DFT results

compound & symmetry & case & method & remark & result \\
\hline
wurtzite AlN & P63mc & oxygen at an interstitial site, charge 0, Cs symmetry, local vibrational mode: the only one & r2SCAN & - & isotope shift of the harmonic wavenumber (¹⁸O in place of ¹⁶O at the defect's O) -35.1 cm-1; isotope shift of the harmonic wavenumber (¹⁵N in place of ¹⁴N at an N 1.47 Å from the defect's O) -11.1 cm-1 \\
alpha-Al2O3 & R-3c & defect pair of hydrogen at an interstitial site and a gallium dopant on an aluminum site, charge +1, C1 symmetry, local vibrational mode: the 2nd highest of 3, a bend or wag of H across its bond to O & r2SCAN & - & isotope shift of the harmonic wavenumber (D in place of the defect's H) -336.3 cm-1; harmonic H/D wavenumber ratio (D in place of the defect's H) 1.360 \\
alpha-GaN & - & defect pair of hydrogen at an interstitial site and a fluorine dopant on a nitrogen site, charge +1, C1 symmetry, local vibrational mode: the highest of 4 & r2SCAN & - & isotope shift of the harmonic wavenumber (D in place of the defect's H) -544.4 cm-1; harmonic H/D wavenumber ratio (D in place of the defect's H) 1.403 \\
HfZrO4 & Pc & defect pair of hydrogen at an interstitial site and a missing oxygen atom, polar orthorhombic phase, Hf and Zr in alternate (001) planes, charge -3, at a 3-fold site of O, C1 symmetry, local vibrational mode: the highest of 3 & r2SCAN & - & isotope shift of the harmonic wavenumber (D in place of the defect's H) -464.0 cm-1; harmonic H/D wavenumber ratio (D in place of the defect's H) 1.408 \\
anatase TiO2 & I41/amd & hydrogen at an interstitial site, charge +1, Cs symmetry, local vibrational mode: the highest of 2, mainly a stretch of O-H & r2SCAN & - & isotope shift of the harmonic wavenumber (D in place of the defect's H) -974.9 cm-1; harmonic H/D wavenumber ratio (D in place of the defect's H) 1.375; isotope shift of the harmonic wavenumber (¹⁸O in place of ¹⁶O at an O 0.98 Å from the defect's H) -11.2 cm-1 \\
diamond cubic Si & Fd-3m & interstitial O, charge 0, C2 symmetry, local vibrational mode: the highest of 2, an asymmetric Si-O-Si stretch & r2SCAN & - & isotope shift of the harmonic wavenumber (¹⁸O in place of ¹⁶O at the defect's O) -53.2 cm-1 \\
bixbyite In2O3 & - & defect pair of an oxygen interstitial and a zirconium dopant on an indium site, charge +1, C1 symmetry, local vibrational mode: the 2nd highest of 2, an asymmetric Zr-O-In stretch & r2SCAN & its lab check passed, but had no case like this; may lie within the host's longitudinal optical band & isotope shift of the harmonic wavenumber (¹⁸O in place of ¹⁶O at the defect's O) -14.4 cm-1 \\
low quartz (SiO2) & - & defect pair of a carbon dopant on an oxygen site and an aluminum dopant on a silicon site, charge +3, C1 symmetry, local vibrational mode: the only one, mainly a stretch of O-C & r2SCAN & its lab check passed, but had no case like this; the structure may be metastable in r2SCAN & isotope shift of the harmonic wavenumber (¹³C in place of ¹²C at the defect's C) -54.1 cm-1; isotope shift of the harmonic wavenumber (¹⁸O in place of ¹⁶O at an O 1.12 Å from the defect's C) -53.5 cm-1 \\
InGaZnO4 & P2/m & defect pair of hydrogen at an interstitial site and a lithium dopant on a zinc site, Ga and Zn ordered in rows, charge 0, C1 symmetry, local vibrational mode: the highest of 3, mainly a stretch of O-H & r2SCAN & rough, as the stretch pulls hard on its neighbours & isotope shift of the harmonic wavenumber (D in place of the defect's H) -820.1 cm-1; harmonic H/D wavenumber ratio (D in place of the defect's H) 1.370; isotope shift of the harmonic wavenumber (¹⁸O in place of ¹⁶O at an O 1.00 Å from the defect's H) -10.8 cm-1 \\
sinoite (Si2N2O) & - & defect pair of a missing nitrogen atom and a boron dopant on a silicon site, charge 0, C1 symmetry, local vibrational mode: the highest of 2, mainly a stretch of O-B & r2SCAN & its lab check passed, but had no case like this; may lie within the host's longitudinal optical band & isotope shift of the harmonic wavenumber (¹⁰B in place of ¹¹B at the defect's B) 32.2 cm-1; isotope shift of the harmonic wavenumber (¹⁸O in place of ¹⁶O at an O 1.38 Å from the defect's B) -14.7 cm-1 \\
beta-Ga2O3 & C2/m & defect pair of hydrogen at an interstitial site and a silicon dopant on a gallium site, charge 0, at a 4-fold site of Ga, C1 symmetry, local vibrational mode: the 2nd highest of 5 & r2SCAN & - & isotope shift of the harmonic wavenumber (D in place of the defect's H) -458.2 cm-1; harmonic H/D wavenumber ratio (D in place of the defect's H) 1.390 \\
monoclinic HfO2 & P21/c & defect pair of hydrogen at an interstitial site and a barium dopant on a hafnium site, charge -3, C1 symmetry, local vibrational mode: the 2nd highest of 3 & r2SCAN & may depend on the cell's size and k-points & isotope shift of the harmonic wavenumber (D in place of the defect's H) -356.1 cm-1; harmonic H/D wavenumber ratio (D in place of the defect's H) 1.379 \\